rev-vdW-DF2 gives the reaction Al(C2H5)3Cl* + Ti(N(CH3)2)2Cl* → Ti(N(CH3)2)2(C2H5)Cl* + Al(C2H5)2Cl* on Al-terminated Al3Ti(110) (remark: this method missed its lab check; only an estimate, as no saddle converged) a ΔE‡ from the separately adsorbed reactants of 1.07 eV. rev-vdW-DF2 gives Ru(Me-amd)2(CO) adsorbed on Ru(0001) (Me-amd: N,N'-dimethylacetamidinate) a shortest adsorbate-surface Ru-Ru bond length of 2.70 angstrom, a d_min(N–Ru), adsorbate N to surface Ru of 2.10 angstrom, a d_min(C–Ru), adsorbate C to surface Ru of 2.21 angstrom, a length of the longest Ru-N bond within the adsorbed species of 2.16 angstrom, a length of the longest C-N bond within the adsorbed species of 1.47 angstrom and a d_C–C of the adsorbed species of 1.51 angstrom. rev-vdW-DF2//r2SCAN+rVV10 gives the etch step *Hf + *OH + HF(g) + NH3(g) → *Hf-F + H2O(g) + NH3(g) (HF turning OH into H2O, with NH3 as the proton's relay) on hydroxylated (-111) facet of monoclinic HfO2 carrying 2.3 terminal OH per nm², 2.3 bridging OH per nm² and 2.3 H2O per nm² (1.31 nm² cell) (remark: not checked against measurements; a better way to the gas may need less; the product is barely a minimum) an energy change on desorption of both gaseous products of 1.63 eV. optB88-vdW//r2SCAN+rVV10 gives the reaction MoF6 → MoF5* + F* at a full inhibitor layer of pyridine (bound by pyridine → C5H4N* + ½ H2; 4.5 per nm²) on bare TiN(100) slab (1.78 nm² cell) (remark: not checked against measurements; from a constrained structure, not a true saddle; the top may be a constrained point on the way into the layer) a TS energy relative to separated reactants of -1.15 eV and a shift of the transition-state energy by the inhibitor, inhibited less uninhibited surface, each at its best site of 2.81 eV.